Relaxed structures from a DFT study of these cases:
- the reaction CaCl2* + pyridine(g) → CaCl2(py)* (py = pyridine) at a top Ca atom (originally bonded to 5 O) on bare CaO(100)
- the reaction CaCl2(py)* + 2 H* (on O) → Ca vacancy holding 2 H + CaCl2(py)(g) (py = pyridine) at a top Ca atom (originally bonded to 5 O) on bare CaO(100)
- the reaction Ca* + 2 HCl(g) + pyridine(g) → Ca vacancy holding 2 H + CaCl2(py)(g) (py = pyridine) at a top Ca atom (originally bonded to 5 O) on bare CaO(100)
- the etch reaction CaO(s) + 2 HCl(g) + pyridine(g) → CaCl2(py)(g) + H2O(g) (py = pyridine) of bulk CaO (Fm-3m)
- a top Ca atom (originally bonded to 5 O) carrying 2 Cl (the surface has 2 H on its O atoms) on bare CaO(100)
- a top Ca atom (originally bonded to 5 O) carrying 2 Cl and 1 py (the surface has 2 H on its O atoms; py = pyridine) on bare CaO(100)

They can include metastable forms and reference structures, such as a clean host or a free molecule. Learned potentials proposed many of the starting structures, and made any amorphous part.

A slab (C5Ca48Cl2H7NO48), relaxed in r2SCAN+rVV10 with the first 24 atoms held:
111
Lattice="12.1866 0 0 4.6871 11.2492 0 0 0 27.5" pbc="T T F"
O 0 0.001 6.023
Ca 9.844 0.47 6
O 7.499 0.938 6.024
Ca 5.157 1.407 6
O 2.812 1.876 6.024
Ca 12.656 2.345 6
O 10.311 2.813 6.023
Ca 7.969 3.282 6
O 5.623 3.75 6.023
Ca 3.282 4.218 6.001
O 13.123 4.688 6.023
Ca 10.781 5.157 6.001
O 8.436 5.625 6.024
Ca 6.093 6.094 6
O 3.749 6.563 6.024
Ca 13.593 7.032 6
O 11.249 7.5 6.023
Ca 8.906 7.969 6
O 6.562 8.437 6.024
Ca 4.219 8.906 6.001
O 14.061 9.375 6.024
Ca 11.718 9.844 6
O 9.374 10.313 6.023
Ca 7.031 10.781 6
O 5.154 1.403 8.346
O 12.652 2.346 8.349
O 7.969 3.278 8.339
O 3.277 4.218 8.347
O 6.09 6.097 8.339
O 7.031 10.777 8.349
Ca 0.002 0.002 8.363
O 9.845 0.472 8.35
Ca 7.501 0.948 8.362
Ca 2.809 1.873 8.362
Ca 10.306 2.817 8.367
Ca 5.631 3.755 8.361
Ca 13.119 4.687 8.367
O 10.786 5.159 8.365
Ca 8.432 5.622 8.357
Ca 3.759 6.56 8.363
O 13.59 7.032 8.351
Ca 11.247 7.499 8.366
O 8.91 7.973 8.364
Ca 6.564 8.431 8.368
O 4.221 8.908 8.351
Ca 14.064 9.377 8.362
O 11.718 9.84 8.351
Ca 9.372 10.309 8.366
Ca 9.843 0.481 10.745
Ca 5.159 1.42 10.73
Ca 3.295 4.217 10.731
O 8.449 5.634 10.699
Ca 13.605 7.027 10.737
Ca 4.23 8.902 10.745
Ca 11.718 9.857 10.737
O -0.001 0 10.77
O 7.498 0.934 10.759
O 2.811 1.874 10.762
Ca 12.641 2.35 10.754
O 10.313 2.827 10.792
Ca 7.974 3.324 10.778
O 5.613 3.743 10.753
O 13.114 4.695 10.788
Ca 10.732 5.157 10.763
Ca 6.134 6.084 10.778
O 3.746 6.563 10.76
O 11.249 7.5 10.804
Ca 8.887 7.924 10.763
O 6.576 8.434 10.793
O 14.064 9.376 10.768
O 9.376 10.3 10.788
Ca 7.031 10.765 10.754
Ca 0.014 0.01 13.119
O 9.846 0.458 13.085
Ca 7.494 0.942 13.099
O 5.143 1.402 13.075
Ca 2.794 1.863 13.106
O 12.656 2.349 13.076
O 7.941 3.24 13.057
Ca 5.574 3.717 13.142
O 3.272 4.208 13.075
Ca 13.22 4.651 13.117
O 10.85 5.254 13.119
O 6.045 6.085 13.057
Ca 3.752 6.556 13.1
O 13.612 7.032 13.088
Ca 11.386 7.592 13.105
O 9.022 7.998 13.118
O 4.21 8.913 13.085
Ca 14.101 9.4 13.113
O 11.726 9.861 13.087
Ca 9.377 10.416 13.117
O 7.036 10.781 13.076
Ca 10.283 2.713 13.224
Ca 6.459 8.449 13.223
Ca 8.124 5.415 13.75
H 10.715 5.045 14.071
H 8.777 7.952 14.07
N 6.414 4.275 15.596
H 7.556 2.577 15.698
Cl 10.002 4.09 15.681
H 5.286 5.983 15.697
Cl 7.623 7.659 15.681
C 6.785 3.145 16.209
C 5.513 5.053 16.208
C 6.263 2.739 17.427
C 4.937 4.728 17.426
H 6.6 1.817 17.882
H 4.216 5.395 17.88
C 5.315 3.544 18.043
H 4.883 3.256 18.994

A slab (C5Ca48Cl2H7NO48), relaxed in r2SCAN+rVV10 with the first 24 atoms held:
111
Lattice="12.1866 0 0 4.6871 11.2492 0 0 0 27.5" pbc="T T F"
O 0 0.001 6.023
Ca 9.844 0.47 6
O 7.499 0.938 6.024
Ca 5.157 1.407 6
O 2.812 1.876 6.024
Ca 12.656 2.345 6
O 10.311 2.813 6.023
Ca 7.969 3.282 6
O 5.623 3.75 6.023
Ca 3.282 4.218 6.001
O 13.123 4.688 6.023
Ca 10.781 5.157 6.001
O 8.436 5.625 6.024
Ca 6.093 6.094 6
O 3.749 6.563 6.024
Ca 13.593 7.032 6
O 11.249 7.5 6.023
Ca 8.906 7.969 6
O 6.562 8.437 6.024
Ca 4.219 8.906 6.001
O 14.061 9.375 6.024
Ca 11.718 9.844 6
O 9.374 10.313 6.023
Ca 7.031 10.781 6
O 5.153 1.403 8.346
O 12.652 2.346 8.35
O 7.969 3.277 8.338
O 3.276 4.218 8.346
O 6.089 6.097 8.339
O 7.031 10.777 8.35
Ca 0.002 0.002 8.364
O 9.845 0.472 8.351
Ca 7.502 0.948 8.363
Ca 2.808 1.873 8.362
Ca 10.306 2.818 8.368
Ca 5.632 3.755 8.361
Ca 13.118 4.687 8.367
O 10.787 5.159 8.364
Ca 8.432 5.622 8.354
Ca 3.759 6.561 8.363
O 13.59 7.033 8.352
Ca 11.247 7.499 8.367
O 8.91 7.974 8.364
Ca 6.564 8.431 8.368
O 4.221 8.907 8.351
Ca 14.064 9.377 8.362
O 11.718 9.84 8.352
Ca 9.372 10.308 8.366
Ca 9.843 0.482 10.745
Ca 5.158 1.417 10.728
Ca 3.292 4.217 10.728
O 8.451 5.635 10.682
Ca 13.605 7.027 10.738
Ca 4.229 8.902 10.746
Ca 11.719 9.857 10.739
O 12.185 0 10.77
O 7.498 0.935 10.76
O 2.81 1.874 10.764
Ca 12.641 2.351 10.756
O 10.312 2.828 10.795
Ca 7.976 3.328 10.779
O 5.612 3.743 10.751
O 13.113 4.695 10.788
Ca 10.729 5.158 10.766
Ca 6.139 6.084 10.779
O 3.746 6.563 10.761
O 11.249 7.5 10.806
Ca 8.887 7.922 10.765
O 6.576 8.433 10.794
O 14.064 9.377 10.768
O 9.376 10.3 10.788
Ca 7.031 10.766 10.756
Ca 0.014 0.01 13.12
O 9.845 0.459 13.084
Ca 7.494 0.944 13.1
O 5.141 1.403 13.072
Ca 2.795 1.864 13.112
O 12.657 2.349 13.079
O 7.932 3.244 13.061
Ca 5.57 3.714 13.117
O 3.272 4.208 13.071
Ca 13.221 4.651 13.117
O 10.858 5.251 13.128
O 6.046 6.078 13.062
Ca 3.753 6.556 13.101
O 13.613 7.032 13.089
Ca 11.386 7.591 13.106
O 9.023 8.004 13.125
O 4.21 8.913 13.085
Ca 14.1 9.401 13.114
O 11.726 9.862 13.089
Ca 9.378 10.416 13.118
O 7.036 10.781 13.078
Ca 10.281 2.715 13.224
Ca 6.46 8.448 13.222
Ca 8.103 5.403 13.814
H 10.715 5.041 14.077
H 8.775 7.954 14.075
N 6.425 4.3 15.61
H 7.526 2.576 15.715
Cl 9.984 4.07 15.687
H 5.295 6.004 15.703
Cl 7.604 7.664 15.687
C 6.651 3.08 16.114
C 5.401 5.003 16.109
C 5.851 2.504 17.089
C 4.552 4.511 17.089
H 6.071 1.51 17.456
H 3.736 5.12 17.457
C 4.773 3.23 17.578
H 4.122 2.809 18.335

A molecule (C5CaCl2H5N), relaxed in r2SCAN+rVV10:
14
C5CaCl2H5N
Ca -2.296 2.044 0.19
Cl -4.26 0.523 -0.049
Cl -0.981 4.143 0.492
N -0.499 0.443 0.04
C 0.78 0.842 0.122
C 1.84 -0.046 0.04
C 1.569 -1.396 -0.131
C 0.248 -1.813 -0.215
C -0.757 -0.864 -0.125
H 0.935 1.907 0.256
H 2.856 0.321 0.111
H 2.377 -2.114 -0.198
H -0.007 -2.856 -0.348
H -1.806 -1.135 -0.185
